Compound & Method & Remark & Defect segregation energy with respect to bulk WSi$_2$ (negative = bound) [eV] \\
\hline
diffusion of the pair of substitutional C and a vacancy on Si sites along the (211) twin boundary in C11b WSi2 & RPBE & not checked against measurements & -1.08 \\